Simulation summary

| Compound | System | Functional | Remark | Result |
|---|---|---|---|---|
| thermal atomic layer deposition of HfSi on the silicon-terminated HfSi(210) surface (lattice parameters b < c < a) using HfI4 followed by SiH3Cl | doses: 10 Pa for 2 s then 100 Pa for 10 s, with 5 s purges | a mean-field microkinetic model on optB88-vdW//rev-vdW-DF2 (worse than guessing on published processes) | this model missed its lab check; some by-products' volatility is assumed; no growth of HfSi; that may be false, as this functional puts deposition too far uphill | net Hf growth per cycle (100 °C) 0.00 atoms/nm²; net Si growth per cycle (100 °C) 0.00 atoms/nm²; net Hf growth per cycle (200 °C) 0.00 atoms/nm²; net Si growth per cycle (200 °C) 0.00 atoms/nm²; net Hf growth per cycle (300 °C) 0.00 atoms/nm²; net Si growth per cycle (300 °C) 0.00 atoms/nm² |
| HfN film grown by thermal ALD from sequential HfI4 and (CH3)2NNH2 exposures, in that order, on Hf/N-terminated HfN(100) | doses: 10 Pa for 2 s then 100 Pa for 10 s, with 5 s purges | a mean-field microkinetic model on rev-vdW-DF2 (worse than guessing on published processes) | this model missed its lab check; the model lacks some of a nitride's states, so a lack of growth may be false; no growth of HfN; that may be false, as this functional puts deposition too far uphill | net Hf growth per cycle (100 °C) 0.00 atoms/nm²; net N growth per cycle (100 °C) 0.0062 atoms/nm²; net Hf growth per cycle (200 °C) 0.00 atoms/nm²; net N growth per cycle (200 °C) 0.00 atoms/nm²; net Hf growth per cycle (300 °C) 0.00 atoms/nm²; net N growth per cycle (300 °C) 0.0050 atoms/nm² |